Simulation summary

Compound & Space group & Case & Method & Remark & Result \\
\hline
SrMnTeO6 & P312 & evaluated at temperature T = 300 K & r2SCAN+U & - & lattice thermal conductivity 10 W/(m·K); kL (no isotope scattering) 10 W/(m·K); lattice contribution to the thermal conductivity with 100 nm grains 6.8 W/(m·K); thermal diffusivity of the lattice 4.6 mm²/s; isochoric heat capacity Cv 2.24 MJ/(m³ K); anharmonic phonon linewidth as a percentage of phonon frequency (weighted by heat capacity) 0.87 \\
RbHoS2 & R-3m & at 600 K & r2SCAN+rVV10 & - & lattice thermal conductivity 2.2 W/(m·K); kL (no isotope scattering) 2.2 W/(m·K); lattice contribution to the thermal conductivity with 100 nm grains 1.8 W/(m·K); thermal diffusivity of the lattice 1.4 mm²/s; isochoric heat capacity Cv 1.54 MJ/(m³ K); anharmonic phonon linewidth as a percentage of phonon frequency (weighted by heat capacity) 3.7 \\
CoS & C2/m & evaluated at temperature T = 300 K & r2SCAN+rVV10 & - & lattice thermal conductivity κL in the a direction 8.4 W/(m·K); b-axis lattice thermal conductivity 13 W/(m·K); LTC along the c-axis 2.7 W/(m·K) \\
Bi6WO12 & R-3 & evaluated at temperature T = 300 K & r2SCAN+rVV10 & - & lattice thermal conductivity 2.0 W/(m·K); kL (no isotope scattering) 2.0 W/(m·K); lattice contribution to the thermal conductivity with 100 nm grains 1.7 W/(m·K); thermal diffusivity of the lattice 0.89 mm²/s; isochoric heat capacity Cv 2.29 MJ/(m³ K); anharmonic phonon linewidth as a percentage of phonon frequency (weighted by heat capacity) 4.8 \\
LiBa2AlS4 & P21/m & evaluated at temperature T = 300 K & r2SCAN+rVV10 & - & lattice thermal conductivity 1.3 W/(m·K); kL (no isotope scattering) 1.4 W/(m·K); lattice contribution to the thermal conductivity with 100 nm grains 1.0 W/(m·K); thermal diffusivity of the lattice 0.89 mm²/s; isochoric heat capacity Cv 1.51 MJ/(m³ K); anharmonic phonon linewidth as a percentage of phonon frequency (weighted by heat capacity) 4.2 \\
Na2Dy2B2TeO10 & P21/c & evaluated at temperature T = 300 K & r²SCAN & - & lattice thermal conductivity κL in the a direction 2.5 W/(m·K); b-axis lattice thermal conductivity 3.5 W/(m·K); LTC along the c-axis 3.9 W/(m·K) \\
BaLa4Cu4FeO13 & P4/m & evaluated at temperature T = 300 K & r2SCAN+U & metallic, and in good metals electrons carry most of the heat; the lattice part leaves out scattering by electrons, so may be too high & lattice thermal conductivity κL in the a direction 2.1 W/(m·K); b-axis lattice thermal conductivity 2.1 W/(m·K); LTC along the c-axis 3.9 W/(m·K) \\
Ca2BiCrO6 & P21/m & evaluated at temperature T = 600 K & r2SCAN+U & - & lattice thermal conductivity 2.1 W/(m·K); kL (no isotope scattering) 2.1 W/(m·K); lattice contribution to the thermal conductivity with 100 nm grains 1.8 W/(m·K); thermal diffusivity of the lattice 0.64 mm²/s; isochoric heat capacity Cv 3.19 MJ/(m³ K); anharmonic phonon linewidth as a percentage of phonon frequency (weighted by heat capacity) 7.9 \\
inverse spinel CuGa2O4 & Imma & at 600 K & r²SCAN & - & lattice thermal conductivity κL in the a direction 12 W/(m·K); b-axis lattice thermal conductivity 12 W/(m·K); LTC along the c-axis 7.3 W/(m·K) \\
Sr5CaSe6 & C2/m & evaluated at temperature T = 300 K & r2SCAN+rVV10 & - & lattice thermal conductivity κL in the a direction 9.0 W/(m·K); b-axis lattice thermal conductivity 8.3 W/(m·K); LTC along the c-axis 9.0 W/(m·K) \\
AgZnAsS3 & Cc & at 300 K & r²SCAN & - & lattice thermal conductivity 0.68 W/(m·K); kL (no isotope scattering) 0.69 W/(m·K); lattice contribution to the thermal conductivity with 100 nm grains 0.52 W/(m·K); thermal diffusivity of the lattice 0.38 mm²/s; isochoric heat capacity Cv 1.82 MJ/(m³ K); anharmonic phonon linewidth as a percentage of phonon frequency (weighted by heat capacity) 5.9 \\
Sr3Ga2O6 & I4/mmm & evaluated at temperature T = 600 K & r²SCAN & - & lattice thermal conductivity 3.0 W/(m·K); kL (no isotope scattering) 3.0 W/(m·K); lattice contribution to the thermal conductivity with 100 nm grains 2.7 W/(m·K); thermal diffusivity of the lattice 1.0 mm²/s; isochoric heat capacity Cv 2.89 MJ/(m³ K); anharmonic phonon linewidth as a percentage of phonon frequency (weighted by heat capacity) 6.9 \\
GaCr3HfSe8 & R3m & evaluated at temperature T = 300 K & r²SCAN & - & lattice thermal conductivity κL in the a direction 6.4 W/(m·K); b-axis lattice thermal conductivity 6.4 W/(m·K); LTC along the c-axis 6.6 W/(m·K) \\
BaNb8O14 & Pbam & evaluated at temperature T = 600 K & r²SCAN & - & lattice thermal conductivity 3.3 W/(m·K); kL (no isotope scattering) 3.3 W/(m·K); lattice contribution to the thermal conductivity with 100 nm grains 2.5 W/(m·K); thermal diffusivity of the lattice 1.1 mm²/s; isochoric heat capacity Cv 3.10 MJ/(m³ K); anharmonic phonon linewidth as a percentage of phonon frequency (weighted by heat capacity) 3.0 \\
BaCuO2 & Cmcm & evaluated at temperature T = 300 K & r²SCAN & - & lattice thermal conductivity κL in the a direction 4.1 W/(m·K); b-axis lattice thermal conductivity 4.8 W/(m·K); LTC along the c-axis 8.1 W/(m·K) \\
Na2Ca3Si3O10 & C2/c & at 600 K & r²SCAN & - & lattice thermal conductivity 2.5 W/(m·K); kL (no isotope scattering) 2.5 W/(m·K); lattice contribution to the thermal conductivity with 100 nm grains 2.1 W/(m·K); thermal diffusivity of the lattice 0.87 mm²/s; isochoric heat capacity Cv 2.83 MJ/(m³ K); anharmonic phonon linewidth as a percentage of phonon frequency (weighted by heat capacity) 4.4 \\
Sr3Gd4O9 & R3 & evaluated at temperature T = 300 K & r²SCAN & - & lattice thermal conductivity 2.1 W/(m·K); kL (no isotope scattering) 2.1 W/(m·K); lattice contribution to the thermal conductivity with 100 nm grains 1.6 W/(m·K); thermal diffusivity of the lattice 0.96 mm²/s; isochoric heat capacity Cv 2.14 MJ/(m³ K); anharmonic phonon linewidth as a percentage of phonon frequency (weighted by heat capacity) 4.9 \\
BaAu2GeSe4 & I222 & evaluated at temperature T = 300 K & r2SCAN+rVV10 & - & lattice thermal conductivity κL in the a direction 1.4 W/(m·K); b-axis lattice thermal conductivity 0.47 W/(m·K); LTC along the c-axis 1.0 W/(m·K) \\
Ba2MnTaO6 & I4/mmm & at 300 K & r2SCAN+U & - & lattice thermal conductivity 6.8 W/(m·K); kL (no isotope scattering) 6.9 W/(m·K); lattice contribution to the thermal conductivity with 100 nm grains 4.7 W/(m·K); thermal diffusivity of the lattice 2.7 mm²/s; isochoric heat capacity Cv 2.51 MJ/(m³ K); anharmonic phonon linewidth as a percentage of phonon frequency (weighted by heat capacity) 1.7 \\
ZnNiAl4O8 & R3m & evaluated at temperature T = 300 K & r2SCAN+U & - & lattice thermal conductivity 5.3 W/(m·K); kL (no isotope scattering) 5.3 W/(m·K); lattice contribution to the thermal conductivity with 100 nm grains 4.4 W/(m·K); thermal diffusivity of the lattice 1.8 mm²/s; isochoric heat capacity Cv 3.00 MJ/(m³ K); anharmonic phonon linewidth as a percentage of phonon frequency (weighted by heat capacity) 2.4 \\
2H-WS2 & P63/mmc & at 600 K & r2SCAN+rVV10 & - & lattice thermal conductivity 60 W/(m·K); kL (no isotope scattering) 68 W/(m·K); lattice contribution to the thermal conductivity with 100 nm grains 24 W/(m·K); thermal diffusivity of the lattice 28 mm²/s; isochoric heat capacity Cv 2.16 MJ/(m³ K); anharmonic phonon linewidth as a percentage of phonon frequency (weighted by heat capacity) 0.36 \\
Ba2CaGa2As4 & C2/m & evaluated at temperature T = 600 K & r2SCAN+rVV10 & - & lattice thermal conductivity κL in the a direction 0.80 W/(m·K); b-axis lattice thermal conductivity 1.5 W/(m·K); LTC along the c-axis 0.73 W/(m·K) \\
Cu2PO4 & P-1 & evaluated at temperature T = 300 K & r²SCAN & - & lattice thermal conductivity κL in the a direction 2.3 W/(m·K); b-axis lattice thermal conductivity 1.1 W/(m·K); LTC along the c-axis 1.2 W/(m·K) \\
BiCdS2Br & C2/m & evaluated at temperature T = 300 K & r²SCAN & - & lattice thermal conductivity κL in the a direction 0.77 W/(m·K); b-axis lattice thermal conductivity 1.5 W/(m·K); LTC along the c-axis 0.66 W/(m·K) \\